DFT (r2SCAN) predicts that a (101̄1) slab of hexagonal AgNiO₂ in P6₃/mmc, no. 194 (terminated by O over Ag (out of AgO), Ni, O (out of AgO) and O) has a work function φ of 5.62 eV.

DFT (r2SCAN) predicts that a (100) slab of monoclinic MgV₆O₁₅ in Cm, no. 8 (terminated by O over O and O and, on the other side, terminated by O over O and Mg) has a γ_avg of 0.42 J/m² and a mean surface stress (f_xx + f_yy)/2 (tension positive) of 0.0 N/m.

r²SCAN on a learned potential's paths predicts that Ag interstitial migration in cubic Ag₃PS₄ in P4̄3n, no. 218 (ion charge: 1, path: the easiest) has a diffusion energy barrier of 0.13 eV.

DFT (r2SCAN) gives a (100) slab of orthorhombic Rb₇Au₅O₂ in Immm, no. 71 (terminated by Rb₇Au₅O₂ over Rb₇Au₅O₂, from the bulk band edges) a VBM depth below vacuum of 3.11 eV.